Computed values

We ran DFT-PBE on Co3AlB2 (P6422) and found that its mean atomic volume is 9.5 Å3/atom.

We ran DFT-r2SCAN on Mn₆CdGaC₂ (P4/mmm, no. 123) and found that its net magnetic moment μ is 1.78 μB per atom.

We ran HSE06@PBE on zincblende germanium carbide (F4̄3m, no. 216) and found that its calculated minimum direct energy gap is 4.392 eV.

We ran DFT-PBEsol on BaZn2B2 (I4/mmm) and found that its near-Fermi-level density of states (DOS, window half-width ≈ 0.2 eV) is 0.419 states/eV per atom.